| Compound | Symmetry | System | Functional | Remark | Result |
|---|---|---|---|---|---|
| RhMnLaO$_4$ | No. 143 | - | r2SCAN+U | the magnetic order is undecided | net magnetic moment 0.08 μB/atom |
| AgCuGeSe3 | Cc | no spin | r2SCAN+rVV10 | - | density 5.76 g/cm³; cohesive energy 3.49 eV/atom; states at Fermi level 0.003 per eV per atom |
| BeLi$_2$GeO$_4$ | No. 82 | - | r2SCAN+rVV10 | - | bulk modulus 113 GPa |
| GeRuO$_4$ | No. 14 | - | DFT (r2SCAN) | - | volume 9.9 Å³/atom |
| NiK$_2$N$_2$H$_2$ | No. 12 | - | r2SCAN+rVV10 | - | largest atomic moment 1.16 μB; magnetisation 0.00 T; lead of parallel spins over the best other order -10 meV per magnetic atom |
| Ba$_4$Lu$_2$O$_{10}$ | No. 2 | - | DFT (r2SCAN) | - | calculated band gap 3.49 eV |
| Fe$_3$Mn$_2$LiO$_8$ | No. 96 | - | r2SCAN+U | - | bulk modulus 163 GPa |
| PtMn$_3$Sb$_2$ | No. 115 | - | DFT (r2SCAN) | - | largest atomic moment 4.07 μB; magnetisation 0.50 T; size of the spin polarisation at Fermi level 67 %; lead of parallel spins over the best other order -334 meV per magnetic atom |
| W$_4$TaC$_5$ | No. 160 | - | DFT (r2SCAN) | - | density 15.32 g/cm³; energy above competing phases 85 meV/atom; cohesive energy 7.98 eV/atom; states at Fermi level 0.37 per eV per atom |
| FeSrBa$_2$N$_3$ | No. 129 | - | DFT (r2SCAN) | - | formation energy -0.47 eV/atom |
| CuRhTa | No. 44 | - | DFT (r2SCAN) | - | net magnetic moment 0.00 μB/atom |
| TiZr$_3$N$_5$ | No. 63 | - | DFT (r2SCAN) | - | density 6.23 g/cm³; cohesive energy 6.89 eV/atom; states at Fermi level 0.168 per eV per atom |